| Formula | Symmetry | Case | Method | Remark | Result | experimental value |
|---|---|---|---|---|---|---|
| monoclinic SnCaCl4 | C2/m, #12 | keeping the CaSnBr4 lattice | DFT (LDA) | without LO-TO splitting | top optical phonon 240 cm-1 | - |
| orthorhombic SnSe2 | Fdd2, #43 | - | hybrid DFT (HSE06) | - | calculated smallest direct gap 2.466 eV | SnSe2 (CdI2 type, P-3m1): smallest direct gap = 1.62 eV (single crystal, 300 K, forbidden direct transitions, optical absorption edge) |
| tetragonal Au4AgBa2As3 | P-4m2, #115 | keeping the Ba2AgAu4Sb3 lattice | DFT (r2SCAN) | without LO-TO splitting | top optical phonon 135 cm-1 | - |
| tetragonal Pd4Se | P-421c, #114 | - | r²SCAN+SOC | - | density of states within about 0.2 eV of the Fermi level 0.464 states/eV per atom | - |